{"compound": "amorphous InGaZnO₄ generated with a cooling rate of 270 K/ps", "system": "O atom (bonded to 2 In and 1 Ga at 1.86 to 2.26 Å), defect-free, quenched sample 5", "method": "r2SCAN with semicore states", "remark": "such values missed their lab check; a learned potential made the glass", "¹⁷O quadrupole coupling C_Q (eQV_zz/h) [MHz]": 5.24}
{"compound": "amorphous In-Ga-Zn oxide (In:Ga:Zn = 2:1:1)", "system": "O atom (bonded to 2 In and 2 Zn; 3.78 Å from the defect) at an O vacancy holding two H (charge 0; as two H on metals; the missing O was bonded to 2 In and 2 Zn; nearest metals Zn at 2.0 Å, In at 2.1 Å, In at 2.2 Å, Zn at 2.5 Å and Zn at 3.4 Å)", "method": "LAK on r2SCAN geometries", "remark": "such values missed their lab check; a learned potential made the glass", "¹⁷O quadrupole coupling C_Q (eQV_zz/h) [MHz]": -2.71}
{"compound": "amorphous In-Ga-Zn-O (In:Ga:Zn = 4:1:1)", "system": "O atom (bonded to 2 In, 1 Ga and 1 Zn; 3.49 Å from the defect) at an O vacancy (charge +2; the missing O was bonded to 3 In and 1 Zn; nearest metals In at 2.3 Å, In at 2.4 Å, In at 2.4 Å, Zn at 2.7 Å and Ga at 3.6 Å)", "method": "HSE06 on r2SCAN geometries", "remark": "such values missed their lab check; a learned potential made the glass; includes a lasting rearrangement of the glass", "¹⁷O quadrupole coupling C_Q (eQV_zz/h) [MHz]": -1.43}
{"compound": "amorphous form of Ga₂O₃", "system": "O atom (bonded to 3 Ga; 3.11 Å from the defect) at interstitial H (charge -1; as a hydroxyl; nearest metals Ga at 2.4 Å, Ga at 2.4 Å, Ga at 2.8 Å, Ga at 3.0 Å and Ga at 3.3 Å)", "method": "HSE06 on r2SCAN geometries", "remark": "such values missed their lab check; a learned potential made the glass; metals trap two of the electrons, and in HSE06 such forms are almost never as stable as charge +1; includes a lasting rearrangement of the glass", "¹⁷O quadrupole coupling C_Q (eQV_zz/h) [MHz]": 5.22}